With transition-state theory on RPBE//r2SCAN+rVV10, we obtain for the etch step (*O)2SiF2 + CF4(g) → (*O)SiF3 + *OCF3 (CF4 breaking the Si-O back bond; once the site has reacted with 1 HF) on a-SiO2 surface at a coverage of 4.1 F nm⁻² (central Si with r(Si–F) = 1.56, 1.57 Å and r(Si–O) = 1.60, 1.60 Å before reaction, scissile bond 1.60 Å, A_cell = 1.45 nm²) (remark: r2SCAN+rVV10 missed its lab check on barriers; one patch of a glass that a learned potential made; one site of one small amorphous model; the surface is metastable, as it has a lower form) a log10 of the rate of crossing the barrier in s⁻¹ (from the gas at 1 Torr, per free site, 25 °C) of -62.2, a log10 of the rate of crossing the barrier in s⁻¹ (from the gas at 1 Torr, per free site, 250 °C) of -34.7 and a log10 of the rate of crossing the barrier in s⁻¹ (from the gas at 1 Torr, per free site, 600 °C) of -19.9.